[r²SCAN+rVV10 with HSE06 band edges] TaN (10-10) [P-62m] contact to Ba₃P₄ (010) (remark: this method failed a lab check: a barrier's change between two metals on one substrate): Ec − EF at the interface = 0.16 eV, EF − Ev at the interface = 0.91 eV